HfCd$_{8}$Sn$_{3}$Ge$_{4}$P$_{16}$ in I$\bar{4}$, No. 82 was studied in r2SCANh, where its volume equals 24 Å3/atom. Within HSE, CaMo$_{5}$O$_{8}$ in P2$_{1}$/c, No. 14 is found to have a volume of 11 Å3/atom. orthorhombic ditungsten carbide was studied in r²SCAN, where its volume equals 12 Å3/atom. Hf2(CN2)N2 in P-3m1 was studied in r2SCANh, where its volume equals 12 Å3/atom. Within r²SCAN, Zr$_{8}$C$_{4}$N$_{3}$ in C2/m, No. 12 is found to have a volume of 13 Å3/atom. Within r2SCAN+rVV10, Ca$_{2}$Pt$_{2}$In in C2/c, No. 15 is found to have a volume of 22 Å3/atom. Y2CdGe2 in Cmmm was studied in r²SCAN, where its volume equals 23 Å3/atom. SnIrSe in P2$_{1}$/c, No. 14 was studied in optB86b-vdW, where its volume equals 20 Å3/atom.